With r²SCAN, we obtain for orthorhombic MgPdSn [No. 62] a share of sunlight that a flat surface absorbs of 40 %, a plasmonic quality −ε1/ε2 at 633 nm of 0.01, a reflectance at 633 nm of 56 %, a transmittance of daylight through a film 10 nm thick of 21 %, a contrast of the reflectance between polarisations at 633 nm of 14 points and a ratio of the second-greatest to the greatest of the three principal plasma energies of 0.77.
Calculations on cubic niobium(II) oxide (NbO) [No. 221] with r²SCAN yield a share of sunlight that a flat surface absorbs of 42 % and a transmittance of daylight through a film 200 nm thick of 0.0 %.
Calculations on α-gold monoselenide with r²SCAN+rVV10 yield a share of sunlight that a flat surface absorbs of 60 %, a plasmonic quality −ε1/ε2 at 633 nm of 0.00, a reflectance at 633 nm of 42 %, a transmittance of daylight through a film 10 nm thick of 42 %, a contrast of the reflectance between polarisations at 633 nm of 31 points and a mean ε2 of the transitions between bands from 800 to 2500 nm of 7.0.
Calculations on cubic GaRhTi [No. 216] with r²SCAN yield a share of sunlight that a flat surface absorbs of 47 %, a plasmonic quality −ε1/ε2 at 633 nm of 0.00, a reflectance at 633 nm of 56 %, a transmittance of daylight through a film 10 nm thick of 22 %, a contrast of the reflectance between polarisations at 633 nm of 0 points and a mean ε2 of the transitions between bands from 800 to 2500 nm of 24.9.
With r²SCAN, we obtain for tetragonal Cu2InY2 [No. 127] a share of sunlight that a flat surface absorbs of 41 %, a plasmonic quality −ε1/ε2 at 250 nm of 0.31, a reflectance at 250 nm of 42 % and a transmittance of daylight through a film 10 nm thick of 34 %.
Calculations on trigonal Ga2Mg2N [No. 164] with r²SCAN+rVV10 yield a share of sunlight that a flat surface absorbs of 34 %, a plasmonic quality −ε1/ε2 at 633 nm of 0.63, a reflectance at 633 nm of 65 %, a transmittance of daylight through a film 10 nm thick of 36 % and a contrast of the reflectance between polarisations at 633 nm of 39 points.
Calculations on orthorhombic CaCdPd [No. 62] with r²SCAN yield a share of sunlight that a flat surface absorbs of 33 %, a plasmonic quality −ε1/ε2 at 633 nm of 0.79, a reflectance at 633 nm of 67 % and a transmittance of daylight through a film 10 nm thick of 37 %.
Calculations on tetragonal Bi4Hg3Na2Pb [No. 123] with r²SCAN+rVV10 yield a share of sunlight that a flat surface absorbs of 27 %, a plasmonic quality −ε1/ε2 at 633 nm of 0.91, a reflectance at 633 nm of 69 %, a transmittance of daylight through a film 10 nm thick of 24 %, a contrast of the reflectance between polarisations at 633 nm of 34 points and a ratio of the second-greatest to the greatest of the three principal plasma energies of 1.
Calculations on NiAs-type TiSe [P63/mmc] with r²SCAN yield a share of sunlight that a flat surface absorbs of 51 % and a transmittance of daylight through a film 200 nm thick of 0.0 %.
With r²SCAN, we obtain for orthorhombic CaPdZn [No. 62] a share of sunlight that a flat surface absorbs of 34 %, a plasmonic quality −ε1/ε2 at 633 nm of 0.54, a reflectance at 633 nm of 65 %, a transmittance of daylight through a film 10 nm thick of 31 %, a contrast of the reflectance between polarisations at 633 nm of 13 points and a ratio of the second-greatest to the greatest of the three principal plasma energies of 0.84.
Calculations on hexagonal BaPt [No. 194] with r²SCAN+rVV10 yield a share of sunlight that a flat surface absorbs of 59 %, a plasmonic quality −ε1/ε2 at 1064 nm of 0.37, a reflectance at 1064 nm of 47 %, a transmittance of daylight through a film 10 nm thick of 53 %, a contrast of the reflectance between polarisations at 1064 nm of 53 points and a ratio of the second-greatest to the greatest of the three principal plasma energies of 0.83.
Calculations on 1T-TiTe2 [P-3m1] with r²SCAN yield a share of sunlight that a flat surface absorbs of 57 %, a plasmonic quality −ε1/ε2 at 250 nm of 0.20, a reflectance at 250 nm of 38 %, a transmittance of daylight through a film 10 nm thick of 48 % and a contrast of the reflectance between polarisations at 250 nm of 13 points.
Calculations on tetragonal In3Li2 [No. 127] with r²SCAN yield a share of sunlight that a flat surface absorbs of 16 %, a plasmonic quality −ε1/ε2 at 300 nm of 3.05, a reflectance at 300 nm of 82 %, a transmittance of daylight through a film 10 nm thick of 18 % and a contrast of the reflectance between polarisations at 300 nm of 1 points.
With r²SCAN, we obtain for ThSbTe [P4/nmm] a share of sunlight that a flat surface absorbs of 54 %, a plasmonic quality −ε1/ε2 at 633 nm of 0.00, a reflectance at 633 nm of 30 % and a transmittance of daylight through a film 10 nm thick of 45 %.
With r²SCAN+rVV10, we obtain for hexagonal lutetium monotelluride (LuTe) [No. 194] a share of sunlight that a flat surface absorbs of 44 %, a plasmonic quality −ε1/ε2 at 532 nm of 0.34, a reflectance at 532 nm of 39 % and a transmittance of daylight through a film 10 nm thick of 57 %.
With r²SCAN, we obtain for hexagonal CaHgPb [No. 186] a share of sunlight that a flat surface absorbs of 42 %, a plasmonic quality −ε1/ε2 at 532 nm of 0.30, a reflectance at 532 nm of 68 %, a transmittance of daylight through a film 10 nm thick of 11 %, a contrast of the reflectance between polarisations at 532 nm of 4 points and a ratio of the second-greatest to the greatest of the three principal plasma energies of 1.
With r²SCAN, we obtain for monoclinic niobium trisulphide (NbS3) [No. 11] a share of sunlight that a flat surface absorbs of 56 %, a plasmonic quality −ε1/ε2 at 633 nm of 0.00, a reflectance at 633 nm of 41 % and a transmittance of daylight through a film 10 nm thick of 63 %.
With r²SCAN, we obtain for BaPd2P4 [I4/mmm] a share of sunlight that a flat surface absorbs of 57 %, a plasmonic quality −ε1/ε2 at 532 nm of 0.00, a reflectance at 532 nm of 37 % and a transmittance of daylight through a film 10 nm thick of 40 %.
Calculations on rhombohedral As3P [No. 160] with r²SCAN yield a share of sunlight that a flat surface absorbs of 59 %, a plasmonic quality −ε1/ε2 at 633 nm of 0.00, a reflectance at 633 nm of 40 %, a transmittance of daylight through a film 10 nm thick of 32 %, a contrast of the reflectance between polarisations at 633 nm of 6 points and a mean ε2 of the transitions between bands from 800 to 2500 nm of 8.5.
With r²SCAN, we obtain for trigonal ordered Ba0.5Sr1.5Pt [No. 164] a share of sunlight that a flat surface absorbs of 52 % and a transmittance of daylight through a film 200 nm thick of 0.0 %.
Calculations on tetragonal GeLi [No. 123] with r²SCAN yield a share of sunlight that a flat surface absorbs of 16 %, a plasmonic quality −ε1/ε2 at 633 nm of 2.09, a reflectance at 633 nm of 87 %, a transmittance of daylight through a film 10 nm thick of 26 %, a contrast of the reflectance between polarisations at 633 nm of 0 points and a ratio of the second-greatest to the greatest of the three principal plasma energies of 1.
With r²SCAN, we obtain for Ba2Pd4Sb2S [P-3m1] a share of sunlight that a flat surface absorbs of 51 %, a plasmonic quality −ε1/ε2 at 633 nm of 0.14, a reflectance at 633 nm of 50 %, a transmittance of daylight through a film 10 nm thick of 52 %, a contrast of the reflectance between polarisations at 633 nm of 4 points and a mean ε2 of the transitions between bands from 800 to 2500 nm of 18.1.
Calculations on Y4Pt3 [P4/mmm] with r²SCAN yield a share of sunlight that a flat surface absorbs of 39 %, a plasmonic quality −ε1/ε2 at 633 nm of 0.86, a reflectance at 633 nm of 64 % and a transmittance of daylight through a film 10 nm thick of 47 %.
With r²SCAN, we obtain for hexagonal AuGaMg [No. 189] a share of sunlight that a flat surface absorbs of 28 %, a plasmonic quality −ε1/ε2 at 633 nm of 0.69, a reflectance at 633 nm of 66 %, a transmittance of daylight through a film 10 nm thick of 23 %, a contrast of the reflectance between polarisations at 633 nm of 16 points and a ratio of the second-greatest to the greatest of the three principal plasma energies of 0.87.